When LiTb<sub>4</sub>Ga<sub>6</sub>Al<sub>6</sub> intermetallic (space group No. 229) is calculated with r²SCAN (remark: 4f moments left out), the magnetic moment is 0.00 μB per atom.